Computed values

At the DFT (r2SCAN) level, Al4N3Sb [P3m1] (at 2 GPa) shows a cell length a of 3.083 angstrom, a lattice constant c of 13.59 angstrom, a calculated density of 4.034 g/cm³, an average nearest-neighbor distance of 1.989 angstrom and an average distance from the Al site to the atoms in its nearest-neighbour shell of 1.883 angstrom.
According to DFT (LDA), TaNb5N6 [P-62m] (ε_biax = +1.6% in the (0001) plane, all other strains zero) has a computed band gap of 0.00 eV.
At the DFT (PBE) level, ordered In0.5Ga0.5As [P4/mmm] shows a volume per atom of 22.4 A^3/atom.
According to DFT (PBEsol), ordered Hf0.5Zr0.5GeO4 [I-4] (uniaxial [001] strain of -3%) has a volume per atom of 10.2 A^3/atom.